B31 NiSi, substitutional copper on the nickel site by PBEsol (remark: not checked against measurements) => Ω_rel 2.1 Å^3, biaxial strain coefficient of the formation energy, (001) plane, tensile strain positive -48 meV/%, dE_f/dε (uniaxial stress ∥ [100], tensile ε > 0) -3 meV/%
monoclinic HfO₂ (space group P2₁/c), substitutional carbon on the oxygen site paired with an interstitial lithium atom, most stable geometry for each charge state by DD-r2SCAN (remark: not checked against measurements) => defect relaxation volume for q = 0 8.1 Å^3
cubic Rh (space group Fm3̄m), substitutional antimony impurity by r²SCAN => ΔV_rel, 216-site supercell 5.7 Å^3, nearest defect atom–Rh distance 2.73 Å, Q_Bader(Sb), defect atom 0.72 e
diamond cubic Si, substitutional boron impurity paired with an interstitial carbon atom, most stable geometry for each charge state by DD-r2SCAN => defect relaxation volume for q = 0 -2.0 Å^3, minimum dE_f/dε over defect orientations for biaxial tensile strain in the (001) plane, charge state 0 -60 meV/%, maximum dE_f/dε over defect orientations for biaxial tensile strain in the (001) plane, charge state 0 167 meV/%, strain derivative of the defect formation energy for uniaxial stress along [110] (tensile strain positive), charge state 0, minimum over defect orientations -28 meV/%, strain sensitivity of the defect formation energy under [110] uniaxial tensile stress, signed maximum over orientations (q = 0) 103 meV/%
θ-TaN (space group P6̄m2), substitutional fluorine on the nitrogen site paired with a vacant nitrogen site, minimum-energy geometry along the jump path by r²SCAN (remark: a rival form or path lies close; a doubtful electronic state; not checked against measurements) => Ω_rel 3.1 Å^3
monoclinic ZnGaInO₄ (space group P2/m), vacant oxygen site paired with an interstitial hydrogen atom, cation-ordered structure, lowest-energy configuration for each charge state by r²SCAN (remark: not checked against measurements) => trace of the relaxation volume tensor for q = +1, EF at the VBM 0.4 Å^3, V_rel (q = +1, EF = CBM) 3.6 Å^3, dE_f/dε_∥ ((001) biaxial strain, tension positive, charge state +1, EF = E_VBM) 79 meV/%, strain derivative of the defect formation energy under uniaxial tension along [100], charge state +1, Fermi level at the VBM 9 meV/%
bixbyite In₂O₃, substitutional molybdenum on the indium site, most stable geometry for each charge state by HSE06 (remark: not checked against measurements) => trace of the relaxation volume tensor for q = +1, EF at the VBM -4.2 Å^3, V_rel (q = +1, EF = CBM) 1.8 Å^3
tetragonal CaAl₄ (space group I4/mmm), off-center substitutional Cl at the Al site, aluminum site at Wyckoff position 4e by r²SCAN (remark: a host atom left its site as it relaxed) => ΔV_rel, 180-site supercell 10.1 Å^3, nearest defect atom–Al distance 2.23 Å, Δr(Cl), displacement of the defect atom from the site centre 1.08 Å
orthorhombic CaSi (space group Cmcm), off-center substitutional O at the Si site by r²SCAN (remark: a host atom left its site as it relaxed) => ΔV_rel, 192-site supercell 4.2 Å^3, nearest defect atom–Ca distance 2.14 Å, Δr(O), displacement of the defect atom from the site centre 1.36 Å, Q_Bader(O), defect atom -1.51 e
quartz (SiO₂) (space group P3₂21), substitutional nitrogen on the oxygen site paired with an interstitial fluorine atom, most stable geometry for each charge state by HSEsol (remark: not checked against measurements) => trace of the relaxation volume tensor for q = +1, EF at the VBM 8.6 Å^3, V_rel (q = +1, EF = CBM) 25.3 Å^3
Si2N2O (space group Cmc21), interstitial As, in the lowest form on its migration path by HSE06 (remark: a rival form or path lies close; not checked against measurements) => trace of the relaxation volume tensor for q = -1, EF at the VBM 11.1 Å^3, V_rel (q = -1, EF = CBM) 1.8 Å^3
zinc-blende GaAs (space group F4̄3m), substitutional copper on the gallium site paired with a vacant arsenic site, most stable geometry for each charge state by DD-r2SCAN => trace of the relaxation volume tensor for q = +1, EF at the VBM 13.1 Å^3, V_rel (q = +1, EF = CBM) 31.3 Å^3, dE_f/dε_∥ ((001) biaxial strain, tension positive, charge state +1, EF = E_VBM) -70 meV/%, strain derivative of the defect formation energy for uniaxial stress along [110] (tensile strain positive), charge state +1, EF at the VBM, minimum over defect orientations -52 meV/%, strain coefficient of the formation energy (tension positive) for uniaxial loading along [110] with free lateral relaxation, most positive over orientations, charge +1, Fermi level at EV -16 meV/%